- gas-phase reaction Fe(hfac)3 + H2O → Fe(OH)(hfac)2 + Hhfac, hfac: hexafluoroacetylacetonato: ωB97M(2)//PBE0-D3(BJ) (remark: not checked against measurements; the saddle lies below the separated products; a ground state's spin is unsure; the barrier from the reactants' complex may be much higher) one-step enthalpic barrier at 298 K, measured from the isolated reactants 71.6 kJ/mol
- gaseous V(SiH3)3, name: tris(silyl)vanadium: r²SCAN-D4//ωB97X-D3(BJ) (remark: not checked against measurements) IE_v 7.06 eV, adiabatic ionisation energy to the rearranged cation 5.85 eV, vertical electron affinity 1.24 eV, EA_adiab 2.43 eV, anion VDE 3.00 eV
- hexagonal Au2InGa2 in P63/mmc, (11-20) top surface, current along [1-100], single crystal with fully diffuse surfaces: r²SCAN + a Boltzmann size-effect model (remark: not checked against measurements; its bulk resistivity comes from a calculation that missed its lab check) square-wire resistivity at 295 K and 5 nm linewidth 29.1 μΩ cm, square-wire resistivity at 295 K and 10 nm linewidth 19.2 μΩ cm, square-wire resistivity at 295 K and 20 nm linewidth 14.2 μΩ cm
- am-In2O3, O atom (bonded to 4 In; 3.33 Å from the defect) at an O vacancy holding one H (charge +1; as H on metal; the missing O was bonded to 3 In; nearest metals In at 1.9 Å, In at 2.3 Å, In at 2.4 Å, In at 3.4 Å and In at 4.0 Å): LAK on r²SCAN geometries (remark: such values missed their lab check; a learned potential made the glass) ¹⁷O QCC (C_Q) 4.32 MHz